Computed values

Br₄CdHg (space group P-4m2) was studied in r2SCAN+rVV10, where its hole mass (in the ab plane) equals 1.5 m_e and its hole mass (along c) equals 2.4 m_e.
AgAlAuMg (space group F-43m) was studied in r²SCAN, where its colour CIELAB (L*) equals 85, its colour CIELAB (a*) equals 0.00, its colour CIELAB (b*) equals -8 and its colour CIELAB (C*) equals 8.
Ca₃In₂Zn₄ (space group C2/m) was studied in r²SCAN, where its mean Bader basin volume (Ca) equals 14.8 Å³, its mean Bader basin volume (Zn) equals 24.6 Å³ and its mean Bader basin volume (In) equals 32.1 Å³.
C₂PSiTa₄ (space group P-6m2) was studied in r²SCAN, where its field gradient Vzz (Si) equals -3.52 ×10²¹ V/m², its field gradient's asymmetry (Si) equals 0.00, its field gradient Vzz (C) equals 0.18 ×10²¹ V/m², its field gradient's asymmetry (C) equals 0.00, its field gradient Vzz (P) equals -0.40 ×10²¹ V/m² and its field gradient's asymmetry (P) equals 0.00.
Ag₄Au₅Ga (space group P-1) was studied in r²SCAN, where its resistivity times mean free path along worst axis equals 12.8 ×10⁻¹⁶ Ω m².
Within r²SCAN, YPd3Au2 (space group Cmmm) is found to have a plasma frequency of 4.75 eV, a rms Fermi velocity of 7.22 ×10⁵ m/s, a resistivity times mean free path of 16.5 ×10⁻¹⁶ Ω m², a lowest plasma frequency of 3.59 eV, a highest plasma frequency of 5.53 eV and a resistivity times mean free path along best axis of 12.0 ×10⁻¹⁶ Ω m².
Within r²SCAN, CdH₂O₈Se₂ (space group P2₁/c) is found to have a theoretical least direct gap of 3.65 eV.
Within r²SCAN, Y₂O₂Te (yttrium oxytelluride) (space group P6₃/mmc) is found to have a nearest neighbours (Y–O) of 2.26 Å and a nearest neighbours (Y–Te) of 3.15 Å.